First-principles data

Cu2 Hg1 O4 (space group I4₁/amd), neutral mercury antisite on the copper site, 28-atom cell, from the pure elements by HSE (remark: doubtful: it includes the strain energy of another functional's geometry) => defect formation energy 2.22 eV
As1 Ba2 F2 Sb1 Zn2 (space group P4mm), neutral missing antimony atom, 32-atom cell, from the pure elements by DFT-LDA (remark: doubtful: it includes the strain energy of another functional's geometry) => defect formation energy 2.30 eV
Al1 Ga6 Sb7 (space group Cm), neutral missing gallium atom (site 6 of 6), 42-atom cell, from the pure elements by SevenNet-0+D3(BJ) (machine-learned potential) => defect formation energy 1.19 eV
Au1 Ca1 (space group Cmcm), neutral missing gold atom, 24-atom cell, Au-rich by r²SCAN+D3(BJ)-ATM+SOC (remark: doubtful: it includes the strain energy of another functional's geometry) => defect formation energy 1.68 eV
Ag2 Mg1 Se4 Ti1 (space group I-4), neutral missing selenium atom, 32-atom cell, from the pure elements by r²SCAN+rVV10 => defect formation energy 2.99 eV
Fe3 Pd2 Pt1 (space group Pmmm), neutral iron antisite on the platinum site, 36-atom cell, from the pure elements by SevenNet-l3i5 (machine-learned potential) => defect formation energy 1.18 eV
Ca4Mg3H14 (space group P-62m), neutral H vacancy (12-fold site), 63-atom cell, from the pure elements by r²SCAN (remark: doubtful: it includes the strain energy of another functional's geometry) => defect formation energy 1.37 eV
Ni1 Zn6 (space group Cmcm), neutral missing zinc atom (next to 2 Ni and 7 Zn), 28-atom cell, Ni-rich by GAM (remark: doubtful: it includes the strain energy of another functional's geometry) => defect formation energy 1.84 eV
YTaGe (space group I4/mmm), neutral Ta interstitial, 30-atom cell, from the pure elements by PET-OMAD-S (machine-learned potential) => defect formation energy 4.72 eV
Al6 Ga1 N3 P4 (space group R3m), neutral phosphorus antisite on the nitrogen site (next to 3 Al and 1 Ga), 42-atom cell, from the pure elements by PET-OMat-S (machine-learned potential) => defect formation energy -0.22 eV
Ca5 Mg1 (space group P-6m2), neutral magnesium antisite on the calcium site (site 2 of 3), 24-atom cell, Mg-rich by SevenNet-l3i5 (machine-learned potential) => defect formation energy -0.36 eV
Co3 Ti4 (space group R-3), neutral missing titanium atom (next to 6 Co and 2 Ti), 28-atom cell, Ti-rich by vdW-DF2 (remark: doubtful: it includes the strain energy of another functional's geometry) => defect formation energy 0.25 eV